First-principles data

## SiAsS [P-1]
ensemble Monte Carlo (on r2SCAN's valleys corrected by HSE06) results
remark: with couplings borrowed from higher states
relative decrease in electron velocity between the peak-velocity field and twice that field: 9 %
maximum of the electron velocity–field curve: 0.80 10⁷ cm/s
applied field needed to bring electrons to 90% of their highest drift velocity: 150 kV/cm
Monte Carlo electron mobility along the field: 110 cm2/V·s
mean electron energy ⟨E⟩ (F = 100 kV/cm): 0.064 eV
electron ⟨v⟩ over the first 50 nm travelled at F = 100 kV/cm: 0.60 10⁷ cm/s

## ordered BeSe0.5S0.5 [P-4m2]
ensemble Monte Carlo (on r2SCAN's valleys corrected by HSE06) results
relative decrease in electron velocity between the peak-velocity field and twice that field: 11 %
maximum of the electron velocity–field curve: 2.09 10⁷ cm/s
applied field needed to bring electrons to 90% of their highest drift velocity: 99 kV/cm
Monte Carlo electron mobility along the field: 1000 cm2/V·s
mean electron energy ⟨E⟩ (F = 100 kV/cm): 0.103 eV
electron ⟨v⟩ over the first 50 nm travelled at F = 100 kV/cm: 1.78 10⁷ cm/s

## Cd4Te3Se [P-43m]
ensemble Monte Carlo (on r2SCAN's valleys corrected by HSE06) results
relative decrease in electron velocity between the peak-velocity field and twice that field: 26 %
maximum of the electron velocity–field curve: 1.54 10⁷ cm/s
applied field needed to bring electrons to 90% of their highest drift velocity: 11 kV/cm
Monte Carlo electron mobility along the field: 1200 cm2/V·s
electric field at peak electron drift velocity: 15 kV/cm
mean electron energy ⟨E⟩ (F = 100 kV/cm): 1.378 eV

## Zn2HgSe3 [Cc]
ensemble Monte Carlo (on r2SCAN's valleys corrected by HSE06) results
relative decrease in electron velocity between the peak-velocity field and twice that field: 35 %
maximum of the electron velocity–field curve: 1.85 10⁷ cm/s
applied field needed to bring electrons to 90% of their highest drift velocity: 15 kV/cm
Monte Carlo electron mobility along the field: 1100 cm2/V·s
electric field at peak electron drift velocity: 19 kV/cm
mean electron energy ⟨E⟩ (F = 100 kV/cm): 1.206 eV